Crystal; Space group; Functional; Remark; Heat of formation [eV atom⁻¹]; lab value
SrPtSi2; R-3m; HSE06 hybrid DFT; -; -0.79; -
BaCu2; P6/mmm; RPA@r²SCAN; doubtful: it includes the strain energy of another functional's geometry; -0.04; -
FrNa2AsO4; I-42m; DFT (PBEsol); -; -1.69; -
ordered Ga0.2Sc0.4Al0.4N; C2; HSE06 hybrid DFT; -; -1.34; -
Pd5CdP; P4/mmm; HSE06 hybrid DFT; -; -0.63; -
ordered LaZn1.5Hg1.5Si; C2; HSE06 hybrid DFT; -; -0.44; -
Ta2GeSi3; Cm; HSE06 hybrid DFT; doubtful: it includes the strain energy of another functional's geometry; -0.38; -
Sr3ZnN; Pm-3m; SevenNet-0 (machine-learned potential); -; -0.41; -
CuTlTe2; I-42d; r2SCAN meta-GGA; -; -0.18; CuTlTe2 (phase not stated): formation enthalpy = -72.6 kJ/mol, or -0.188 eV/atom (298 K, EMF)
Ag2ZnGeTe4; I-4; HSE06 hybrid DFT; doubtful: it includes the strain energy of another functional's geometry; -0.28; -
Na2TiTeO6; R-3; DFT (PBEsol); -; -1.97; -
CaAgF4; I4/mcm; r²SCAN+SOC; -; -2.75; -
CaMgIn; I4/mmm; r2SCAN meta-GGA; -; -0.37; -
Pt5Zn; C2/m; r2SCAN meta-GGA; -; -0.25; -
KHI2; C2/c; MACE-MPA-0 (machine-learned potential); doubtful: it relaxed to a cell whose proportions differ from the given one's by over 8%; -0.87; -
Zr6Al2GaC3; C2/m; r2SCAN meta-GGA; -; -0.78; -
CaH4O2BrCl; Imm2; DFT (PBEsol); -; -1.53; -
Cu2CoI4; I-42m; HSE06 hybrid DFT; -; -0.58; -
Zn3S2Te; P3m1; r2SCAN meta-GGA; -; -0.78; -
GeSi8C; R3m; r²SCAN+rVV10; -; 0.20; -
ordered Ga0.25Al0.75As0.25Sb0.75; R3m; r²SCAN+D4+SOC; doubtful: it includes the strain energy of another functional's geometry; -0.29; -
SrYCuSe3; Cmcm; r²SCAN+SOC; doubtful: it includes the strain energy of another functional's geometry; -1.81; -
SrGeF6 (strontium hexafluorogermanate); Fm-3m; r²SCAN+SOC; -; -3.30; -
Nb6NiGa; Pm-3; SOGGA; -; -0.14; -
Ir3Si2Al; P4/mmm; PET-OMAD-S (machine-learned potential); -; -0.61; -
Mg4LaZn; P4/mmm; r²SCAN-L; -; -0.07; -
BaSrZrS4; P21/m; MACE-MPA-0 (machine-learned potential); -; -1.83; -
Mg3GaO; Pm-3m; r2SCAN meta-GGA; -; -1.08; -
BaCa3O4; Cmmm; TPSS; -; -2.82; -
YAu2Zn3; P6/mmm; SevenNet-l3i5 (machine-learned potential); -; -0.50; -
Ge7C; Amm2; PBEsol+D3(BJ); -; 0.32; -
Rb2TlInTe2; Pm; DFT (PBEsol); -; -0.56; -